Simulation summary

According to r2SCAN+rVV10, a NiSi$_{2}$(110)/FE-HfO$_{2}$(001) (Pca2_1)/NiSi$_{2}$(110) junction at zero bias (short circuit) (8 cation planes thick, fluorite-type NiSi2 strained to fit the film, abrupt single-domain model, polarization counted from cubic fluorite, polarized from bottom to top, with one O moved from the film's outermost layer into the electrode at the bottom interface, one per 79 Å², neutral cell) (remark: not checked against measurements) has a defect-induced change in total Bader electron population of the bottom electrode's host atoms of 0.14, a number of electrons donated by the defect to the top electrode's own atoms (Bader analysis) of -0.29, a Q$_{Bader}$ (moved O) of -1.62 e and a z-depth of the moved O relative to the electrode's first metal plane (positive into the electrode) of 2.44 Å.
According to r2SCAN+rVV10, an IrAl(110)/FE-ZrO$_{2}$(001) (Pca2_1)/IrAl(110) junction at zero bias (short circuit) (8 cation planes thick, CsCl-type IrAl strained to fit the film, abrupt single-domain model, polarization counted from cubic fluorite, polarized from bottom to top, with one O moved from the film's outermost layer into the electrode at the bottom interface, one per 80 Å², neutral cell) (remark: not checked against measurements; an electrode reconstructed) has a defect-induced change in total Bader electron population of the bottom electrode's host atoms of -0.30, a number of electrons donated by the defect to the top electrode's own atoms (Bader analysis) of -0.04, a Q$_{Bader}$ (moved O) of -1.40 e and a z-depth of the moved O relative to the electrode's first metal plane (positive into the electrode) of 0.65 Å.
According to r2SCAN+rVV10, a short-circuited Mo(110)/wurtzite Al$_{0.67}$Sc$_{0.33}$N(0001)/Mo(110) capacitor (8 cation planes thick, ordered alloy with zigzag chains of the rarer cation, bcc Mo strained to fit the film, abrupt single-domain model, polarized from bottom to top, with one N vacancy in the layer of cation plane 7 from the bottom, one per 83 Å², neutral cell) (remark: not checked against measurements) has a defect-induced change in total Bader electron population of the bottom electrode's host atoms of 0.10 and a number of electrons donated by the defect to the top electrode's own atoms (Bader analysis) of 0.07.